crystal & symmetry & system & method & remark & result \\
\hline
TiAl$_{2}$ & Cmmm & Al$_{\mathrm{i}}$, a < b setting & r2SCAN + transition-state theory with r2SCAN vibrations & this method missed its lab check on diffusion in compounds & log10 of the defect's own diffusion coefficient in cm²/s at 300 °C (along b) -17.7 \\
the Ti adatom on Si/Ti-terminated FeB-type TiSi(001) & - & ideal cut, lowest-energy termination & RPBE + transition-state theory with r2SCAN vibrations & the same calculation in r2SCAN missed its lab check on pure metals' adatoms; its lowest form is Ti on Si's site plus Si adatom; uses lower magnetic states in which it wasn't relaxed; this ideal face wouldn't be stable in equilibrium & log10 of the defect's own diffusion coefficient in cm²/s at 300 °C (along [010]) -7.4; log10 of the surface mass-transport diffusivity δD in cm³/s at 100 °C (along [010], stoichiometric crystal) -36.6; log10 of the surface mass-transport diffusivity δD in cm³/s at 300 °C (along [010], stoichiometric crystal) -27.5; log10 of the surface mass-transport diffusivity δD in cm³/s at 400 °C (along [010], stoichiometric crystal) -24.9 \\
CoSi$_{2}$ & Fm$\bar{3}$m & Co–vacancy pair on the Si sublattice & r2SCAN + transition-state theory with r2SCAN vibrations & this method missed its lab check on diffusion in compounds; its lowest form is 2 × Si vacancy plus Co interstitial; the vibrations may not be converged with the k-points; a lower path may exist & log10 of the defect's own diffusion coefficient in cm²/s at 300 °C -15.9 \\
Si adatom on Ru/Si-terminated Pnma Ru2Si(010) & - & bulk-terminated surface & PBEsol + transition-state theory with r2SCAN vibrations & the same calculation in r2SCAN missed its lab check on pure metals' adatoms; this ideal face wouldn't be stable in equilibrium & log10 of the defect's own diffusion coefficient in cm²/s at 300 °C (across [100]) -15.3 \\
Cu vacancy on Al-terminated C2/m CuAl(11-1) & - & topmost atoms moved to the most stable positions found in the ideal cut's cell, axes with β = 125° & r2SCAN + transition-state theory with r2SCAN vibrations & this method missed its lab check on pure metals' adatoms; a lower path may exist; another, rearranged cut of this plane is lower; this form of the face wouldn't be stable in equilibrium & log10 of the defect's own diffusion coefficient in cm²/s at 300 °C (along [1-10]) -14.8 \\
Pd$_{2}$Si & P$\bar{6}$2m & V_Pd-V_Si divacancy & RPBE + transition-state theory with r2SCAN vibrations & the same calculation in r2SCAN missed its lab check on diffusion in compounds; the vibrations may not be converged with the k-points; a lower path may exist; may depend on the cell's size; the crystal distorts easily, so it may depend on the cell; may be far off, as the crystal is nearly unstable & log10 of the defect's own diffusion coefficient in cm²/s at 300 °C (in the basal plane) -9.7 \\
the Cu adatom on Al/Cu-terminated D513 Cu2Al3(11-20) & - & ideal cut & RPBE + transition-state theory with r2SCAN vibrations & the same calculation in r2SCAN missed its lab check on pure metals' adatoms; this ideal face wouldn't be stable in equilibrium; the path runs obliquely to this direction & log10 of the defect's own diffusion coefficient in cm²/s at 300 °C (across [001]) -14.1 \\
OsSi & Pm$\bar{3}$m & Si$_{\mathrm{i}}$ & r2SCAN + transition-state theory with r2SCAN vibrations & this method missed its lab check on diffusion in compounds; the barrier is too low for transition-state theory; uses lower magnetic states in which it wasn't relaxed & log10 of the defect's own diffusion coefficient in cm²/s at 300 °C -3.8 \\
the Si vacancy on Rh/Si-terminated MnP-type RhSi(101) & - & top atoms shifted to the lowest form found in the cut's own cell & PBEsol + transition-state theory with r2SCAN vibrations & the same calculation in r2SCAN missed its lab check on pure metals' adatoms & log10 of the defect's own diffusion coefficient in cm²/s at 300 °C (along [010]) -7.4; log10 of the surface mass-transport diffusivity δD in cm³/s at 100 °C (along [010], stoichiometric crystal) -31.6; log10 of the surface mass-transport diffusivity δD in cm³/s at 300 °C (along [010], stoichiometric crystal) -24.3; log10 of the surface mass-transport diffusivity δD in cm³/s at 400 °C (along [010], stoichiometric crystal) -22.3 \\
AlZr & Cmcm & Zr–vacancy pair on the Al sublattice & PBEsol + transition-state theory with r2SCAN vibrations & the same calculation in r2SCAN missed its lab check on diffusion in compounds; a lower path may exist & log10 of the defect's own diffusion coefficient in cm²/s at 300 °C (along b) -20.0 \\
the Si adatom on Si/Ta-terminated CuAl2-type Ta2Si(101) & - & ideal cut, lowest-energy termination & RPBE + transition-state theory with r2SCAN vibrations & the same calculation in r2SCAN missed its lab check on pure metals' adatoms; this ideal face wouldn't be stable in equilibrium; the path runs obliquely to this direction & log10 of the defect's own diffusion coefficient in cm²/s at 300 °C (across [-1-11]) -18.7 \\
Ni$_{2}$Si & Pnma & Ni$_{\mathrm{i}}$ & PBEsol + transition-state theory with r2SCAN vibrations & the same calculation in r2SCAN missed its lab check on diffusion in compounds & log10 of the defect's own diffusion coefficient in cm²/s at 300 °C (along b) -5.4 \\
single Ru vacancy at the mixed Al/Ru-terminated Ru$_{2}$Al$_{3}$(110) surface (Os$_{2}$Al$_{3}$ type) & - & bulk-terminated surface & PBEsol + transition-state theory with r2SCAN vibrations & the same calculation in r2SCAN missed its lab check on pure metals' adatoms; a lower path may exist; this ideal face wouldn't be stable in equilibrium; uses lower magnetic states in which it wasn't relaxed & log10 of the defect's own diffusion coefficient in cm²/s at 300 °C (across [-110]) -24.0; log10 of the surface mass-transport diffusivity δD in cm³/s at 100 °C (across [-110], stoichiometric crystal) -50.8; log10 of the surface mass-transport diffusivity δD in cm³/s at 300 °C (across [-110], stoichiometric crystal) -36.0; log10 of the surface mass-transport diffusivity δD in cm³/s at 400 °C (across [-110], stoichiometric crystal) -32.0 \\
TaAl$_{3}$ & I4/mmm & V$_{\mathrm{Ta}}$, D0₂₂ phase & r2SCAN + transition-state theory with r2SCAN vibrations & this method missed its lab check on diffusion in compounds; a lower path may exist & log10 of the defect's own diffusion coefficient in cm²/s at 300 °C (in the basal plane) -39.5 \\
LaSi2 & I41/amd & Si vacancy & PBEsol + transition-state theory with r2SCAN vibrations & the same calculation in r2SCAN missed its lab check on diffusion in compounds & log10 of the defect's own diffusion coefficient in cm²/s at 300 °C (in the basal plane) -4.8 \\
Al adatom on Al-terminated fluorite PtAl2(111) & - & most stable termination, unreconstructed & RPBE + transition-state theory with r2SCAN vibrations & the same calculation in r2SCAN missed its lab check on pure metals' adatoms & log10 of the defect's own diffusion coefficient in cm²/s at 300 °C -8.3; log10 of the surface mass-transport diffusivity δD in cm³/s at 100 °C (stoichiometric crystal) -24.3; log10 of the surface mass-transport diffusivity δD in cm³/s at 300 °C (stoichiometric crystal) -18.9; log10 of the surface mass-transport diffusivity δD in cm³/s at 400 °C (stoichiometric crystal) -17.4 \\
Al$_{3}$Ni$_{5}$ & Cmmm & Ni–vacancy pair on the Al sublattice, a < b setting & PBEsol + transition-state theory with r2SCAN vibrations & the same calculation in r2SCAN missed its lab check on diffusion in compounds; a lower path may exist; a lower form of the defect may exist & log10 of the defect's own diffusion coefficient in cm²/s at 300 °C (along b) -19.2 \\
ZrSi$_{2}$ & Cmcm & Zr–vacancy pair on the Si sublattice & PBEsol + transition-state theory with r2SCAN vibrations & the same calculation in r2SCAN missed its lab check on diffusion in compounds; a lower path may exist & log10 of the defect's own diffusion coefficient in cm²/s at 300 °C (along a) -21.7 \\
vacant Si site on the Si-terminated (210) facet of RuSi (structure type CsCl) & - & most stable termination, unreconstructed & RPBE + transition-state theory with r2SCAN vibrations & the same calculation in r2SCAN missed its lab check on pure metals' adatoms; this ideal face wouldn't be stable in equilibrium & log10 of the defect's own diffusion coefficient in cm²/s at 300 °C (along [001]) -10.4; log10 of the surface mass-transport diffusivity δD in cm³/s at 100 °C (along [001], stoichiometric crystal) -26.8; log10 of the surface mass-transport diffusivity δD in cm³/s at 300 °C (along [001], stoichiometric crystal) -21.0; log10 of the surface mass-transport diffusivity δD in cm³/s at 400 °C (along [001], stoichiometric crystal) -19.3 \\
aluminum vacancy at the aluminum/lutetium-terminated (100) face of Al$_{3}$Lu in the L12 structure & - & most stable termination, unreconstructed & r2SCAN + transition-state theory with r2SCAN vibrations & this method missed its lab check on pure metals' adatoms; uses lower magnetic states in which it wasn't relaxed & log10 of the defect's own diffusion coefficient in cm²/s at 300 °C -24.2; log10 of the surface mass-transport diffusivity δD in cm³/s at 100 °C (stoichiometric crystal) -61.1; log10 of the surface mass-transport diffusivity δD in cm³/s at 300 °C (stoichiometric crystal) -42.5; log10 of the surface mass-transport diffusivity δD in cm³/s at 400 °C (stoichiometric crystal) -37.4 \\
YAl$_{3}$ & P6$_{3}$/mmc & Al$_{\mathrm{i}}$ & RPBE + transition-state theory with r2SCAN vibrations & the same calculation in r2SCAN missed its lab check on diffusion in compounds & log10 of the defect's own diffusion coefficient in cm²/s at 300 °C (in the basal plane) -3.0 \\
Al self-adatom on fcc Al(110) & - & bulk-terminated surface & PBEsol + transition-state theory with r2SCAN vibrations & the same calculation in r2SCAN missed its lab check; this ideal face wouldn't be stable in equilibrium & log10 of the defect's own diffusion coefficient in cm²/s at 300 °C (along [-110]) -6.0 \\
HfAl & Cmcm & interstitial Al & PBEsol + transition-state theory with r2SCAN vibrations & the same calculation in r2SCAN missed its lab check on diffusion in compounds & log10 of the defect's own diffusion coefficient in cm²/s at 300 °C (along b) -13.9 \\
ZrAl$_{3}$ & Pm$\bar{3}$m & V$_{\mathrm{Al}}$ & PBEsol + transition-state theory with r2SCAN vibrations & the same calculation in r2SCAN missed its lab check on diffusion in compounds & log10 of the defect's own diffusion coefficient in cm²/s at 300 °C -10.2 \\